Simulation summary

aminated monoclinic HfO2(001), with 3.8 bridging NH2 and 3.8 bridging OH per nm², then modified (added HCl: 0.9 per nm²), recoil ejection of Cl from the surface, momentum imparted along the outward normal to Cl lying 0.25 Å below the uppermost atom and held to the surface by 1 Cl-Hf bond, 1.06 nm² surface cell at 0 K | DFT (r2SCAN) | length of its Cl-Hf bond to the surface (before the kick): 2.58 Å | Bader charge of the kicked Cl (before the kick): -0.75 e | mean Bader charge of the Hf bonded to it (before the kick): 2.60 e